First-principles data

cubic boron arsenide, Si substitutional on As, BTE-RTA, T = 300 K, q = -1, n_def = 1e20 cm⁻³, carrier-phonon scattering not included
functional: PBEsol (partly with r2SCAN force constants) + T-matrix and Boltzmann transport
remark: the same calculation in r2SCAN missed its lab check on dopants that give free carriers
phonon frequency at 50% cumulative lattice thermal conductivity: 3.7 THz
MFP below which phonons contribute 50% of the lattice thermal conductivity: 370 nm

HfO₂ with the monoclinic P21/c structure and 25% cationic substitution by Zr, 0 GPa, Hf₂₄Zr₈O₆₄ quasirandom supercell, single configuration
functional: r2SCAN+rVV10
shortest pseudocubic lattice parameter: 5.100 Å
b_pc (a_pc ≤ b_pc ≤ c_pc): 5.196 Å
max(a_pc, b_pc, c_pc): 5.268 Å

SiCl₃CH₃* → CH₃* + SiCl₃* on Si-terminated IrSi(011) (b < a < c)
functional: optB88-vdW//rev-vdW-DF2
remark: not checked against measurements
reaction energy E_rxn, non-interacting separate adsorbates: -1.18 eV

HfO₂:(V,N) in the polar Pca2₁ phase, 3.12% cation-site V and 1.56% anion-site N, 0 GPa, Hf₃₁VO₆₃N quasirandom supercell, single configuration
functional: DFT-HSE06
remark: not checked against measurements
average high-frequency dielectric constant ε_∞: 4.49

β-silicon nitride, Ge substitutional on N, N site surrounded by 3 Si atoms averaging 1.74 Å away, m_tot(q = -2) = 1 μB, m_tot(q = -3) = 0 μB
functional: DFT-r2SCAN
remark: it has rearranged away from the named sites; one charge is never the lowest (negative U); such energies were too low in their lab check
vertical optical ionization energy, electron to the conduction band, initial charge state -3: 2.13 eV
vertical optical emission energy, defect to valence band, charge -3 before capture: 2.86 eV

Mo (molybdenum) (space group Im3̄m), under uniaxial compression along [100], all other stress components relaxed
functional: DFT-r2SCAN
relative volume change at 10.5% compressive strain: -3.8 %
relative volume change at 12% compressive strain: -3.4 %

gaseous PtHMe3, name: hydridotrimethylplatinum
functional: ωB97X-D3(BJ)
ZPVE: 3.193 eV

first transition state in the aqueous cleavage of the Zr-O bond of ZrF3-OZr(OH)3 (a cluster model of ZrO2) by H2O2 (keeping its O-O bond), 3 further explicit waters, etchant at 1 mol/L, a path on which the metal first binds the new group; at this point: Zr-O forms
functional: ωB97M-V/SMD//B3LYP-D4
Wiberg index of the scissile Zr–O bond to the leaving group: 0.44
charge of the central Zr in Knizia's intrinsic atomic orbital scheme: 1.95 e
IAO charge on the leaving O: -0.82 e
Zr-O Wiberg bond order (forming bond): 0.05

amorphous phase of In-Ga-Zn-O with 10:1:1 cation stoichiometry, O atom (bonded to 2 In and 1 Zn; 3.03 Å from the defect) at an O vacancy holding two H (charge +2; as one H on metal and a hydroxyl; the missing O was bonded to 2 In, 1 Ga and 1 Zn; nearest metals In at 2.1 Å, Zn at 2.2 Å, In at 2.2 Å, Ga at 2.4 Å and Ga at 3.7 Å)
functional: HSE06 on r2SCAN geometries
remark: such values missed their lab check; a learned potential made the glass
C_Q(¹⁷O): 4.85 MHz

a 5-layer stack of MoS2 in AbA BcB CaC AbA BcB stacking, sites lettered from the bottom, anions in capitals
functional: r2SCAN+rVV10
van der Waals gap between the facing atomic planes of layers 1 and 2 from the bottom: 3.101 Å
van der Waals gap between the facing atomic planes of layers 2 and 3 from the bottom: 3.093 Å
van der Waals gap between the facing atomic planes of layers 3 and 4 from the bottom: 3.093 Å
van der Waals gap between the facing atomic planes of layers 4 and 5 from the bottom: 3.102 Å

a free-standing (101) film of 7 cation layers cut from non-polar orthorhombic (Pbcn) HfO2, indexed on a 4.9 × 5.7 × 5.2 Å cell, bare
functional: r2SCAN+rVV10
remark: not checked against measurements; the k-mesh can miss a band edge
ionization potential (IP) at the face with the higher vacuum level: 6.73 eV
ionization energy of the surface with the lower vacuum level: 6.42 eV
electron affinity E_ea of the termination with the higher vacuum energy: 2.38 eV
electron affinity (EA) on the lower-vacuum-level side: 2.07 eV
computed bandgap (counting any surface states): 4.34 eV

NiAl (space group Pm-3m), free-standing 1.46 nm diameter [110] nanowire, 58 atoms per repeat, as Al29Ni29, 300 K, current along the wire
functional: PBEsol on rescaled r2SCAN geometries
remark: not checked against measurements; a slightly lower magnetic state may exist
G_ball (ΔE_F = -0.2 eV): 13.3 G₀
G_ball (ΔE_F = -0.1 eV): 13.7 G₀
G_ball (ΔE_F = +0.1 eV): 16.2 G₀
G_ball (ΔE_F = +0.2 eV): 16.4 G₀

reaction cyclo[CCHCHCHCHCH]* → cyclo[CCCHCHCHCH]* + H* on Mo/N-terminated β-Mo2N(001)
functional: harmonic transition-state theory on optB88-vdW//rev-vdW-DF2
remark: the same calculation in rev-vdW-DF2 missed its lab check on barriers
log₁₀ of the forward rate constant k_f (s⁻¹) at 200 °C: 9.7
log₁₀ of the forward rate constant k_f (s⁻¹) at 300 °C: 10.3
log₁₀ of the forward rate constant k_f (s⁻¹) at 400 °C: 10.8
log₁₀(k_−1/s⁻¹), reverse step, per site with θ = 1 for each reacting adsorbate, T = 300 °C: 8.3

gas-phase oxidative addition Ru(acac)2(CO) + NH3 → RuH(acac)2(NH2)(CO), acac: acetylacetonate
functional: ωB97X-D3(BJ)
q_Hirshfeld(Ru) in the first reactant: 0.49 e
reacting N-H bond distance in reactant 2: 1.01 Å
N-H Mayer BO (reacting bond, reactant 2): 1.00
net atomic charge of N in the second reactant from Hirshfeld analysis: -0.33 e

aqueous [Ge(OH)3(H2O)2]⁺, trigonal bipyramidal, singlet
functional: ωB97M-V/SMD//B3LYP-D4 with no outer waters
smallest Ge–O(hydroxide) Wiberg bond index (WBI): 0.78
largest Ge–hydroxide Wiberg bond order: 0.79
lowest Wiberg index between germanium and an aqua ligand: 0.38
Ge–H₂O Wiberg bond order (highest value): 0.39

gas-phase dissociative electron attachment e⁻ + GeH2(iBu) → GeH(iBu) + H⁻
functional: r2SCAN-D4//ωB97X-D3(BJ)
remark: not checked against measurements
0 K thermochemical limit for the reaction: 1.85 eV

aqueous conversion of [In(C2H6O2)(H2O)5]³⁺ (octahedral, singlet, ligand bound by 1 alcohol OH, protonated at alcohol O and coordinated alcohol O) to [In(C2H6O2)(H2O)6]³⁺ (capped octahedral, singlet, ligand bound by 1 alcohol OH, protonated at alcohol O and coordinated alcohol O), balanced by liquid water; ligand, in any protonation state: ethylene glycol
functional: ωB97M-V/SMD//B3LYP-D4 with 12 explicit outer waters and a learned potential's vibrations
remark: not checked against measurements; unsure by about 10 kJ/mol; a species may have a lower form
standard ΔG at 25 °C: 17.0 kJ mol⁻¹

bare, unpassivated (100) TiN, C atom (bonded to O and Ru; one of 2 alike) of intact adsorbed tricarbonyl(1,3-cyclohexadiene)ruthenium, surface concentration Γ = 0.86 nm⁻²
functional: RPBE ΔSCF on r2SCAN+rVV10 geometries
remark: not checked against measurements
core-level C 1s binding-energy shift (relative to C bonded to O and Ru in gaseous Ru(chd)(CO)3, after adding the adsorbate-free surface's work function): -4.00 eV

otherwise bare amorphous InGaZnO₄ slab carrying 7.7 adsorbed HBr per nm², removal of one surface atom as GaBr3(g), 1.16 nm² surface cell
functional: RPBE//r2SCAN+rVV10
remark: not checked against measurements; a rebuilt layer, which a real surface needn't reach; an upper bound; one patch of a glass that a learned potential made
energy of removal at the most favourable site found, using surface ligands where any are needed: -0.04 eV

gaseous ZnMe(iBu), name: isobutyl(methyl)zinc
functional: binary-encounter-Bethe (BEB) theory on Hartree-Fock orbitals with an ωB97M-V threshold
remark: not checked against measurements
⟨σ_ion v⟩ for Maxwellian electrons at kT_e = 2 eV: 3.9e-16 m³/s
⟨σ_ion v⟩ for Maxwellian electrons at kT_e = 3 eV: 3.1e-15 m³/s
⟨σ_ion v⟩ for Maxwellian electrons at kT_e = 5 eV: 2.1e-14 m³/s
⟨σ_ion v⟩ for Maxwellian electrons at kT_e = 10 eV: 1.1e-13 m³/s

h-BN-like Al₀.₆₇Sc₀.₃₃N with 4.17% B substitution on the cation sublattice, layers constrained to be planar, 0 GPa, Al₃₀Sc₁₆B₂N₄₈ quasirandom supercell, single configuration
functional: r2SCAN+rVV10
volume per cation: 21.73 Å³
lattice constant ratio (c/a): 1.277

the aqueous reaction Br2 + InCl2(PH2)(H2O) → PH2Br + InBrCl2(H2O), undissociated molecules at 1 mol/L in pure water, no explicit solvent
functional: DLPNO-CCSD(T)/CBS//B3LYP-D4 plus ωB97M-V/SMD solvation
remark: checked against only a few measurements
Gibbs free energy of reaction at 25 °C: -177.7 kJ mol⁻¹

(3 NH₂ + 1 NH₃) per 4 top Al atoms on AlN(0001), reaction N-H* + Hf(OiPr)4 → N-Hf(OiPr)3* + iPrOH (Hf(OiPr)4 = tetraisopropoxohafnium), at a gas pressure of 10 Pa, in a 1.00 nm² simulation cell
functional: transition-state theory on ωB97M-V//r2SCAN+rVV10
remark: r2SCAN+rVV10 missed its lab check on sticking probabilities; a lower path may exist; crowded by its periodic images; the polar slab has an unscreened field
E_a(from adsorbed state, 250 °C) in the Arrhenius rate law: 0.87 eV
log k (base 10, k in s⁻¹) for the surface reaction from the adsorbed state at 250 °C: 2.9
common logarithm of the rate coefficient for the reverse process (per second) at 250 °C: 0.1
log10 of the reaction probability at 250 °C: -3.7

the gas-phase ion-pair formation e⁻ + GeH(OH) → Ge(OH)⁺ + H⁻ + e⁻
functional: B2GP-PLYP-D3(BJ)//ωB97X-D3(BJ)
remark: not checked against measurements
0 K thermochemical limit for the reaction: 9.09 eV